HSE06 on r²SCAN geometries run on amorphous InGaZnO4, 24 Zn atoms, defect-free, quenched sample 1 (remark: such values missed their lab check; a learned potential made the glass) finished: mean size of the quadrupole coupling C_Q of ⁶⁷Zn (over all) = 23.0 MHz, mean size of the quadrupole coupling C_Q of ⁶⁷Zn (over the 17 bonded to 4 O) = 22.6 MHz, mean size of the quadrupole coupling C_Q of ⁶⁷Zn (over the 6 bonded to 5 O) = 19.3 MHz
r²SCAN with semicore states run on a-InGaZnO (In:Ga:Zn = 5:1:3), 24 Zn atoms, quenched, defect-free, sample ID 1 (remark: such values missed their lab check; a learned potential made the glass) finished: mean size of the quadrupole coupling C_Q of ⁶⁷Zn (over all) = 21.9 MHz, mean size of the quadrupole coupling C_Q of ⁶⁷Zn (over the 17 bonded to 4 O) = 21.4 MHz, mean size of the quadrupole coupling C_Q of ⁶⁷Zn (over the 5 bonded to 5 O) = 19.7 MHz
r²SCAN run on amorphous In-Ga-Zn oxide (In:Ga:Zn = 4:2:3), defect-free (remark: such values missed their lab check; a learned potential made the glass) finished: mean size of the quadrupole coupling C_Q of ⁶⁷Zn (highest of 6 quenched samples) = 23.9 MHz, scatter (1σ) of the mean size of the quadrupole coupling C_Q of ⁶⁷Zn (over 6 quenched samples) = 1.8 MHz, mean size of the quadrupole coupling C_Q of ⁷¹Ga (mean over 6 quenched samples) = 15.4 MHz, mean size of the quadrupole coupling C_Q of ⁷¹Ga (lowest of 6 quenched samples) = 13.9 MHz, mean size of the quadrupole coupling C_Q of ⁷¹Ga (highest of 6 quenched samples) = 17.7 MHz, scatter (1σ) of the mean size of the quadrupole coupling C_Q of ⁷¹Ga (over 6 quenched samples) = 1.3 MHz
LAK on r²SCAN geometries run on a-InGaZnO (In:Ga:Zn = 1:3:2), 24 Zn atoms, quenched, defect-free, sample ID 7 (remark: such values missed their lab check; a learned potential made the glass) finished: mean size of the quadrupole coupling C_Q of ⁶⁷Zn (over all) = 24.1 MHz, mean size of the quadrupole coupling C_Q of ⁶⁷Zn (over the 21 bonded to 4 O) = 25.1 MHz, mean size of the quadrupole coupling C_Q of ⁶⁷Zn (over the 3 bonded to 5 O) = 16.9 MHz